Computed values

formula, system, theory, remark, stable charge with the Fermi level at the VBM of Si [e], stable charge with the Fermi level at the CBM of Si [e]
missing Si atom close to the Si4O5N2/Si(001) heterointerface, "8.9 Å into the Si from interface 2, at a site bonded to 4 Si", HISS, one site in one model; shallow levels aren't counted; a nearby site is lower; a lower state of another sort isn't counted; the defect moves or rebonds away from this site; a broken-symmetry spin state, 2, -2
missing Si atom near the interface of SiO2 with Si(001) (model 3), "8.8 Å into the Si from interface 2, at a site bonded to 4 Si", r²SCAN, one site in one model; shallow levels aren't counted; the defect moves or rebonds away from this site, 0.00, -1
trivalent Si center back-bonded to two Si atoms and one O atom near the interface of Si(001)/SiO2/HfO2, "depth 0.6 Å in the Si, upper (001) face against SiO2, interface 1", r²SCAN, one site in one model; shallow levels aren't counted, 1, 0.00